Computed values

Formula	System	Functional	Remark	Bader charge of the reacting O atom at the transition state [e]	Bader charge of the reacting H atom at the transition state [e]	Bader charge of the reacting Mo atom at the transition state [e]	Bader charge of the reacting Cl atom at the transition state [e]
non-crystalline SiO2 with 4.1 surface OH per nm²	reaction O-H* + O-MoOCl3* → (O)2MoOCl2* + HCl (later ligand exchange; following O-H* + MoOCl4 → O-MoOCl3* + HCl; the grafted Mo is bonded to one O and one OH of the surface), slab model with a 1.45 nm² lateral cell	r2SCAN+rVV10	one patch of a glass that a learned potential made	-1.44	0.58	2.59	-0.67